DFT (r2SCAN) predicts that CaNi2GeSi [P4/nmm] has an E_form of -0.58 eV per atom. rSCAN gives Ru2RhNi2Ga5 [R-3m] (+1% uniaxial strain along [0001]) a density of states N(E) averaged over approximately E_F ± 0.2 eV of 0.391 states/eV per atom. DFT (LDA) gives cubic LaTiO3 [Pm-3m] a density of states N(E) averaged over approximately E_F ± 0.2 eV of 0.407 states/eV per atom. rVV10 predicts that CO2 [P42/mnm] has a calculated direct gap E_g,dir of 6.696 eV. DFT (PBEsol) predicts that MgHg2Zn3Te6 [P3m1] (-3.6% (10-10) biaxial strain, out-of-plane dimension fixed) has a harmonic average of the effective mass of holes over crystal directions of 0.180 m_0, an E_strained − E_unstrained of 28.33 meV per atom and a mean in-plane stress (negative in compression) of -4.227 GPa. rev-vdW-DF2 gives Te3Se4 [C2/m] a density of states N(E) averaged over approximately E_F ± 0.2 eV of 0.145 states/eV per atom. OFR2 gives CaIrInSn [Cmc21] (under 2 GPa) a density of states N(E) averaged over approximately E_F ± 0.2 eV of 0.441 states/eV per atom. DFT (r2SCAN) predicts that HgInGa4Te8 [P-42m] has a density of states N(E) averaged over approximately E_F ± 0.4 eV of 0.345 states/eV per atom. DFT (r2SCAN) predicts that MgGaSiN3 [Cc] (+2% biaxial strain in the (001) plane, other dimensions held) has an effective mass of electrons of 0.30 m_0. PET-OMAD-S (machine-learned potential) gives ordered NaTlAs0.75P0.25 [P1] an atomic volume of 27.6 Å³ per atom. DFT (PBEsol) predicts that SrNi2O6 [P-31m] has a compression modulus of 109 GPa. SOGGA11 predicts that Ta4RhAl [I422] has a calculated E_gap of 0.00 eV.